Simulation summary

HfZr2TiN4 (P4mm), (110)-oriented surface, 6.7 Å thick film by r2SCAN -> work function 2.1 eV
RuB (Immm), (100) surface, 5.8 Å film by r2SCAN -> work function 4.6 eV
CrB-type YGe (Cmcm), (100)-oriented surface, 6.4 Å thick film by PBEsol+D3(BJ) -> work function 3.8 eV
BaMo3Te3, slab cut parallel to the (0001) plane, thickness: approx. 11 Å by HISS (remark: doubtful: this k-mesh is coarse for a metal) -> work function 3.2 eV
Sc2PTe2, substitutional Cl impurity at the Te site in a sheet, with 4.17% chlorine by PBEsol (remark: doubtful) -> work function 5.1 eV
HfPdAgIn (F-43m), (110)-oriented surface, 9.3 Å thick film by PBEsol -> work function 4.5 eV
Hf3NbN4 (R-3m), (11-20)-oriented surface, 7.9 Å thick film by HISS -> work function 3.5 eV
Sc5S2 (C2/c), (100)-oriented surface, 14.5 Å thick film by r2SCAN+D3(BJ) -> work function 3.5 eV
Ti5Sn, slab cut parallel to the (100) plane, ~8 Å thick, outermost Ti replaced by Nb by HISS -> work function 4.6 eV
Ta2W2MoS10, neutral Ta vacancy (site 1 of 2) in a sheet, supercell size: 30 atoms by rev-vdW-DF2 -> work function 5.9 eV
SrLaIr2Ga2 (P-3m1), (11-20) surface, 4.3 Å film by r2SCAN -> work function 3.0 eV
Nb2W6Mo3 (C2/m), (100)-oriented surface, 14.2 Å thick film by BEEF-vdW -> work function 4.4 eV
ZrTiN2 (P-3m1), (10-10)-oriented surface, 6.3 Å thick film by PBEsol -> work function 3.8 eV
NbRuP (Pnma), (001)-oriented surface, 10.7 Å thick film by BEEF-vdW -> work function 4.2 eV
RuIr2Co (Cm), (010)-oriented surface, 6.7 Å thick film by PBEsol -> work function 4.8 eV
Y3Au4Ga2 (C2/m), (010) surface, 4.5 Å film by HSE06 -> work function 3.9 eV
LaPt2B2C (I4/mmm), (100) surface, 3.8 Å film by r2SCAN+SOC -> work function 4.0 eV
La6P5S (C2/m), (010)-oriented surface, 6.3 Å thick film by HSE06 -> work function 3.2 eV
Hf2Pt2GaBi (I-42d), (110)-oriented surface, 8.9 Å thick film by LDA -> work function 4.3 eV
Mg8La (I4/mmm), (110) surface, 20.3 Å film by mBEEF -> work function 3.5 eV
Cr2ZrS4, slab cut parallel to the (001) plane, thickness t ≈ 11 Å (ordered-cell indices), Se substitution at the outermost S sites by LDA -> work function 4.9 eV
MgSnP (P4/nmm), (100)-oriented surface, 8.8 Å thick film by r2SCAN+SOC -> work function 3.6 eV
eta-AuSn4 (Ccce), (100)-oriented surface, 9.8 Å thick film by HSE06 -> work function 4.2 eV
Cu2InSn (Pmmn), (100) surface, 6.1 Å film by HSE06 -> work function 4.1 eV
YIr2P2, slab cut parallel to the (100) plane, thickness t ≈ 8 Å (ordered-cell indices), Co substitution at the outermost Ir sites by r2SCAN -> work function 4.2 eV
NbWMo2 (Immm), (100) surface, 9.5 Å film by HISS -> work function 3.9 eV
Sc4ZrPd5 (P4/mmm), (110) surface, 4.6 Å film by PBEsol -> work function 3.5 eV
CaMgCu (P4/nmm), (100) surface, 8.5 Å film by PBEsol -> work function 3.3 eV
Ti3CoSi2 (Pnnm), (001)-oriented surface, 11.2 Å thick film by PBEsol -> work function 4.1 eV
YRh2Sn (I4/mmm), (100)-oriented surface, 6.7 Å thick film by TM -> work function 3.7 eV
NbRh2Al3 (P4/mmm), (110)-oriented surface, 8.3 Å thick film by MS-PBEl -> work function 4.4 eV
CeC2, (110) film, about 10 Å thick, with Sr for the outermost Ce by vdW-DF2 -> work function 2.6 eV